Calculations on 2H-WTe2 (P63/mmc) (+1% uniaxial strain along [0001]) with HSE yield a computed band-gap energy of 1.26 eV. Measurements on WTe2 (1T', 6-layer polytype) find a band gap of 0.06 eV (quantum spin Hall monolayer on bilayer graphene/6H-SiC, scanning tunneling spectroscopy).
Calculations on Li2TlAsSe4 (I-42m) (on the lattice of Li2TlAsS4) with HSE yield a computed band-gap energy of 1.05 eV.